First-principles data

Calculations on V_Pd^× in Ti8Ru3Pd (P4/mmm, no. 123) (48-atom cell, from the pure elements) with SCAN+rVV10 (remark: doubtful: it includes the strain energy of another functional's geometry) yield a formation enthalpy of 2.7 eV.
Calculations on V_Si^× (site 1 of 4) in SnGe11Si4 (P1, no. 1) (32-atom cell, from the pure elements) with HSE06 (remark: doubtful: it includes the strain energy of another functional's geometry) yield a formation enthalpy of 3.0 eV.
With optB86b-vdW, we obtain for V_Nb^× (next to 8 Ge and 2 Si) in Ti2Nb2Ge7Si (C2, no. 5) (24-atom cell, from the pure elements) (remark: doubtful: it includes the strain energy of another functional's geometry) a formation enthalpy of 2.4 eV.
With HSE06, we obtain for V_O^× (next to 2 Hf and 1 Ti) in HfTi2SiO8 (P2/m, no. 10) (48-atom cell, from the pure elements) (remark: doubtful: it includes the strain energy of another functional's geometry) a formation enthalpy of 6.1 eV.
Calculations on V_Au^× in CaAuCu4 (F-43m, no. 216) (24-atom cell, from the pure elements) with PET-OMAD-S (machine-learned potential) yield a formation enthalpy of 1.8 eV.
Calculations on V_W^× (site 1 of 3) in TaNb2W3C3 (P3m1, no. 156) (36-atom cell, from the pure elements) with r2SCAN+SOC yield a formation enthalpy of 3.3 eV.
Calculations on In_i^× in MgIn8Bi6 (R-3, no. 148) (30-atom cell, from the pure elements) with BEEF-vdW (remark: doubtful: it includes the strain energy of another functional's geometry) yield a formation enthalpy of 0.1 eV.
Calculations on V_Pd^× in Ta2PdSe6 (C2/m, no. 12) (45-atom cell, from the pure elements) with HSE06 (remark: doubtful: it includes the strain energy of another functional's geometry) yield a formation enthalpy of 2.7 eV.
Calculations on V_In^× (10-fold site) in Zr2In9 (P-3, no. 147) (33-atom cell, In-rich) with PET-OMat-S (machine-learned potential) yield a formation enthalpy of 0.5 eV.
Calculations on V_Ba^× in Ba2Bi2O2Te3 (C2/m, no. 12) (27-atom cell, from the pure elements) with rev-vdW-DF2 (remark: doubtful: it includes the strain energy of another functional's geometry) yield a formation enthalpy of 6.7 eV.
With PBEsol, we obtain for As_P^× in Ca2MgPAs (Cmc21, no. 36) (30-atom cell, from the pure elements) a formation enthalpy of 0.1 eV.
With PET-OMAD-S (machine-learned potential), we obtain for a neutral Ag-on-Au antisite in Au3Ag7Al (P3) (33-atom cell, from the pure elements) a formation enthalpy of 0.2 eV.
With HSE06, we obtain for a neutral Mn interstitial in K3MnH5 (I4/mcm) (36-atom cell, from the pure elements) (remark: not the ground state; doubtful: it includes the strain energy of another functional's geometry) a formation enthalpy of 3.0 eV.
With r²SCAN, we obtain for a neutral Mn vacancy (site 1 of 4) in NbMn8Ru3 (P3m1) (36-atom cell, from the pure elements) (remark: doubtful: the reference from which the result counts may be unsound) a formation enthalpy of 2.1 eV.
Calculations on a neutral Li-on-Nb antisite in Li2BaNb2O7 (I4/mmm) (24-atom cell, from the pure elements) with PBEsol yield a formation enthalpy of 11.8 eV.
Calculations on V_Hf^× (site 2 of 2) in Hf3PtSe8 (P-3m1, no. 164) (36-atom cell, from the pure elements) with r²SCAN (remark: doubtful: it includes the strain energy of another functional's geometry) yield a formation enthalpy of 8.1 eV.